## rhombohedral Li5O8Ti3 [R-3m, no. 166]
DFT-r2SCAN results
remark: the magnetic order is undecided
magnetic moment per atom: 0.00 Bohr magnetons per atom

## Mg2Ni4C [I41/amd]
DFT-r2SCAN results
magnetic moment per atom: 0.00 Bohr magnetons per atom